{"compound": "WNi (110) surface", "space_group": "No. 123", "system": "9.3 Å thick", "method": "r2SCAN", "DOS within ~0.2 eV of EF [states/eV per atom]": 0.850}
{"compound": "Sn₂Si₃C₂Ge₃ (112̄0) surface", "space_group": "No. 160", "system": "7.5 Å thick", "method": "PBEsol", "DOS within ~0.2 eV of EF [states/eV per atom]": 0.317}
{"compound": "PtGa", "system": "(001)-oriented film, ~8 Å thick, outermost Pt replaced by In", "method": "PBE", "remark": "doubtful", "DOS within ~0.2 eV of EF [states/eV per atom]": 0.367}
{"compound": "CaBi₂ (001) surface", "space_group": "No. 63", "system": "4.5 Å thick", "method": "r2SCAN", "remark": "doubtful", "DOS within ~0.2 eV of EF [states/eV per atom]": 0.849}